{"formula": "Pb4Zr3TiO12", "sg": "I4mm", "case": "(100) surface, ending in Pb4O4 over Zr3TiO8, from the bulk band edges", "xc": "DFT-r2SCAN", "ionization potential [eV]": 5.27}
{"formula": "RbCeTe2", "sg": "R-3m", "case": "(10-14) surface, ending in Te over RbCe, from the bulk band edges", "xc": "r2SCAN+rVV10", "ionization potential [eV]": 3.96}
{"formula": "KC6HO4Cl2·2H2O", "sg": "P21/c, #14", "case": "(011) face, top layer H (out of CHO), then O (out of CHO), H2Cl (out of C2H2OCl), H, a half-occupied layer of O, C2O (out of C2H2OCl), HO, CH (out of CHO), C, 2 O, HO, C2HCl, CO (out of CHO) and KO, from the bulk band edges", "xc": "r2SCAN+rVV10", "ionization potential [eV]": 5.95}
{"formula": "orthorhombic CaZrO3", "sg": "Pnma", "case": "(100) surface, ending in 2 O over CaO, from the bulk band edges", "xc": "DFT-r2SCAN", "ionization potential [eV]": 6.73}